tetragonal CsRbNiH4 (I-4m2, No. 119) by GGA-PBEsol => E_f -0.20 eV per atom
SrAuAg (C2/m) by SevenNet-l3i5 (machine-learned potential) => E_f -0.53 eV per atom
hexagonal CaMgGa4 (P6/mmm, No. 191) by PET-OMAD-S (machine-learned potential) => E_f -0.34 eV per atom
tetragonal Ti4Ag3AuGa8 (I4/mmm, No. 139) by GGA-PBEsol => E_f -0.36 eV per atom
tetragonal ScPd6Sb (P4/mmm, No. 123) by BLYP (remark: doubtful: it includes the strain energy of another functional's geometry) => E_f -0.51 eV per atom
triclinic C8H8O2Te2 (P-1, No. 2) by GGA-PBEsol (remark: doubtful: it includes the strain energy of another functional's geometry) => E_f -0.06 eV per atom
BaSb3 (P21/c) by HSE (remark: doubtful: it includes the strain energy of another functional's geometry) => E_f -0.57 eV per atom
rhombohedral Cd3Mg5Se4Te4 (R3m, No. 160) by PET-OMat-S (machine-learned potential) => E_f -0.85 eV per atom
monoclinic SrMgBi4O8 (Cm, No. 8) by MACE-MPA-0+D3(BJ) (machine-learned potential) => E_f -1.81 eV per atom
tetragonal TaTiCo4Mo2 (P-4m2, No. 115) by PET-OMat-S (machine-learned potential) => E_f 0.08 eV per atom
monoclinic Na2YBiTe4 (P2/m, No. 10) by DFT-LDA (remark: doubtful: it includes the strain energy of another functional's geometry) => E_f -0.91 eV per atom
rhombohedral Na5AgAs2 (R-3m, No. 166) by r²SCAN => E_f -0.50 eV per atom